Q: What does r2SCAN+rVV10 give for a free-standing α-Ga2O3(0001) thin film (corundum, R-3c, 10 cation layers) (indexed on a 5.0 × 5.0 × 13.4 Å cell, bare) (remark: not checked against measurements)?
A: The in-plane surface stress τ in the direction of the 4.99 Å cell vector (positive in tension) is -2.91 N/m, the in-plane surface stress normal to the 4.99 Å lattice vector (positive = tensile) is -2.93 N/m and the absolute value of the shear surface stress τxy with x parallel to the 4.99 Å lattice vector is 0.01 N/m.